{"compound": "La2CuSi2", "space_group": "C2/m, monoclinic", "method": "DFT (r2SCAN)", "mean atomic volume [Å³ per atom]": 22.8}
{"compound": "MgHg2Te3", "space_group": "Cmc21, orthorhombic", "method": "MACE-MPA-0 (machine-learned potential)", "mean atomic volume [Å³ per atom]": 36.2}
{"compound": "La2Sc", "space_group": "Immm, orthorhombic", "method": "MS0", "mean atomic volume [Å³ per atom]": 31.9}
{"compound": "IrPd2Ge4", "space_group": "P-1", "method": "PET-OMat-S (machine-learned potential)", "mean atomic volume [Å³ per atom]": 17.2}
{"compound": "Sc5CuZn4", "space_group": "P4/mmm", "method": "DFT-PBEsol", "mean atomic volume [Å³ per atom]": 17.7}
{"compound": "Fe6InGaB", "space_group": "P-6, hexagonal", "method": "DFT-PBEsol", "mean atomic volume [Å³ per atom]": 11.9}
{"compound": "MgCeCu2", "space_group": "P63/mmc", "method": "DFT-PBEsol", "mean atomic volume [Å³ per atom]": 18.6}
{"compound": "Ni2SeS3", "space_group": "P-3m1, trigonal", "method": "rVV10", "mean atomic volume [Å³ per atom]": 16.9}
{"compound": "KTlInTiCl6", "space_group": "R3, rhombohedral", "method": "hybrid DFT (HSE06)", "mean atomic volume [Å³ per atom]": 31.0}
{"compound": "Cu5Al4", "space_group": "I4/mmm, tetragonal", "method": "EAM (force field)", "mean atomic volume [Å³ per atom]": 14.3}
{"compound": "Fe11Si", "space_group": "Cmmm, orthorhombic", "method": "MACE-MPA-0 (machine-learned potential)", "mean atomic volume [Å³ per atom]": 11.7}
{"compound": "Al3InSe4", "space_group": "Cm, monoclinic", "method": "rev-vdW-DF2", "mean atomic volume [Å³ per atom]": 26.2}
{"compound": "Au5Ag6Sn", "space_group": "Immm, orthorhombic", "method": "PET-MAD-S 1.6 (machine-learned potential)", "mean atomic volume [Å³ per atom]": 18.0}
{"compound": "NbS3-I", "space_group": "P-1, triclinic", "method": "r²SCAN+D3(BJ)", "mean atomic volume [Å³ per atom]": 19.0}
{"compound": "SrSnF6", "space_group": "Immm", "method": "hybrid DFT (HSE06)", "mean atomic volume [Å³ per atom]": 21.1}
{"compound": "Be2GeSiAs2P2", "space_group": "P1, triclinic", "method": "SCAN", "mean atomic volume [Å³ per atom]": 18.1}